Calculated properties

Cd$_3$GeO$_5$ (#4), (110) face | DFT (r2SCAN) | specific surface energy 0.89 J/m²
rock-salt PaN, (100) face | DFT (r2SCAN) | specific surface energy 1.90 J/m²
Zr$_2$Ta$_2$GaB$_6$ (#156), (10$\bar{1}$4) face | DFT (r2SCAN) | specific surface energy 2.39 J/m²
YMgPt (#189), (11$\bar{2}$1) face | DFT (r2SCAN) | specific surface energy 1.14 J/m²
ThHf6ZrO16 (P-42m), (110) surface | DFT (r2SCAN) | specific surface energy 1.12 J/m²
Ta3W2SiB2 (I4cm), (105) surface | DFT (r2SCAN) | specific surface energy 3.46 J/m²
Na$_3$CuTa$_2$Sb$_2$O$_{12}$ (#86), (001) face | DFT (r2SCAN) | specific surface energy 1.25 J/m²
HfNi$_4$Be$_2$Si$_2$ (#123), (102) face, ISPIN = 1 | DFT (r2SCAN) | specific surface energy 2.12 J/m²
ThTa$_3$Ni$_2$ (#191), (11$\bar{2}$1) face, ISPIN = 1 | DFT (r2SCAN) | specific surface energy 2.08 J/m²
CsBaZn[B(OH)4]F4 (I-4), (100) surface | DFT (r2SCAN) | specific surface energy 0.23 J/m²
ZrTe (#109), (001) face | DFT (r2SCAN) | specific surface energy 1.24 J/m²
Ca$_3$MgHf$_3$ZrO$_{12}$ (#76), (102) face | DFT (r2SCAN) | specific surface energy 1.55 J/m²
Ti$_8$Ga$_4$N (#123), (112) face | DFT (r2SCAN) | specific surface energy 2.03 J/m²
ZrNi$_2$RuBe$_2$ (#65), (150) face, ISPIN = 1 | DFT (r2SCAN) | specific surface energy 2.49 J/m²
MgZr$_3$N (#221), (100) face | DFT (r2SCAN) | specific surface energy 1.63 J/m²
PbHg$_3$CdZn$_4$Sn$_3$O$_{16}$ (#1), (1$\bar{1}$0) face | DFT (r2SCAN) | specific surface energy 0.95 J/m²
TaNiB (#189), (21$\bar{3}$0) face, ISPIN = 1 | DFT (r2SCAN) | specific surface energy 3.28 J/m²
Zr$_3$Re$_3$OsBe$_2$ (#95), (100) face | DFT (r2SCAN) | specific surface energy 2.50 J/m²
Ti3P (Pnma), (301) surface | DFT (PBEsol) | specific surface energy 2.28 J/m²
Zr$_3$P (#62), (301) face | DFT (r2SCAN) | specific surface energy 1.88 J/m²
Pt$_3$In$_2$Sn (#191), (20$\bar{2}$1) face | DFT (r2SCAN) | specific surface energy 1.01 J/m²
Er2MgIr3 (P4/mmm), (102) surface | DFT (r2SCAN) | specific surface energy 1.80 J/m²
Hf$_2$SiB (#109), (001) face | DFT (r2SCAN) | specific surface energy 2.53 J/m²
TaW$_4$ (#12), (011) face | DFT (r2SCAN) | specific surface energy 3.74 J/m²
NbW9 (Cmmm), (010) surface | DFT (r2SCAN) | specific surface energy 3.45 J/m²
SiO$_2$ (#169), (11$\bar{2}$1) face | DFT (r2SCAN) (remark: may be polar) | specific surface energy 1.77 J/m²; vs measured: SiO2 (amorphous): mean surface energy 0.26 J/m² (siloxane (Si-O-Si) surface)
(0 0 1) orthorhombic Be<sub>2</sub>RuNi<sub>2</sub>Tm surface (Cmmm), no spin | DFT-LDA | specific surface energy 2.58 J/m²
MnFe$_5$RhPt (#99), (110) face | DFT (r2SCAN) | specific surface energy 2.18 J/m²
PaNi$_2$OsBe$_2$ (#65), (041) face, ISPIN = 1 | DFT-LDA | specific surface energy 2.63 J/m²
PbGeO4 (Pbcn), (101) surface | DFT (r2SCAN) | specific surface energy 1.11 J/m²
PbHg$_4$Zn$_4$Sn$_3$O$_{16}$ (#3), (110) face | DFT (r2SCAN) | specific surface energy 0.82 J/m²
PdInSn (#69), (001) face | DFT (r2SCAN) | specific surface energy 0.70 J/m²